Q: What does DFT-r2SCAN give for Sc4AuIn3 (#123)?
A: The nearest neighbours (Sc–Au) is 2.91 Å and the nearest neighbours (Sc–In) is 3.12 Å.

Task: estimate the r²SCAN+rVV10 result for Ba6RhI3Br2 (C2/m).
Answer: states at the Fermi level 0.25 per eV per atom

Q: What does r²SCAN shifted to the HSE06 gap give for CmP3O9 (#20)?
A: The onset of direct absorption at 1 per μm is 7.59 eV, the calculated onset above band gap is 0.36 eV, the onset of direct absorption at 10 per μm is 9.16 eV, the direct absorption at 589 nm is 0.00 per μm and the efficiency of an ideal solar cell 0.5 μm thick by direct absorption is 0.0 %.

Q: What does r²SCAN+rVV10 give for NaTl2PSe4 (#121)?
A: The mean electron effective mass is 0.90 m_e.

Q: What does r²SCAN+rVV10 give for CsTl2CaCl5 (Immm)?
A: The energy above hull is 55 meV/atom, the cohesive energy is 3.56 eV/atom, the density is 4.24 g/cm³ and the formation energy with spin-orbit coupling is -1.939 eV/atom.

Q: What does DFT-r2SCAN give for Zr2N (I41/amd)?
A: The interband ε2 (0.5 eV) is 33, the interband ε2 (0.75 eV) is 36, the interband ε2 (1 eV) is 34, the interband ε2 (1.25 eV) is 30, the interband ε2 (1.5 eV) is 28 and the interband ε2 (2 eV) is 18.

Q: What does DFT-r2SCAN give for Au5Sb (C2/m)?
A: The mean interband ε2 from 800 to 2500 nm is 52.

Q: What does r²SCAN+U give for BiNiNpO6 (#163)?
A: The calculated band gap is 0.70 eV.

Task: estimate the DFT-r2SCAN result for FeCoSn2 (P2/m).
Answer: states at the Fermi level 0.38 per eV per atom

Q: What does DFT-r2SCAN give for Ca4SeS3 (P4/mmm)?
A: The mean electron effective mass is 0.43 m_e.

Task: estimate the DFT-r2SCAN result for Ca2YAg (P4mm).
Answer: absorption of a small sphere in water (400 to 700 nm) 47 μm²/μm³ and absorption of a small sphere in water (700 to 1350 nm) 6.4 μm²/μm³

Q: What does DFT-r2SCAN give for Zr4TiCo (#124)?
A: The mean Bader basin volume (Zr) is 20.0 Å³, the mean Bader basin volume (Ti) is 21.3 Å³ and the mean Bader basin volume (Co) is 19.5 Å³.